2H-ZnSe, (10$\bar{1}$0) surface plane, 3.4 Å film by HSE06@PBE => electron affinity (EA) 3.1 eV; vs experimental value: ZnSe (F-43m): electron affinity = 4.09 eV (300 K)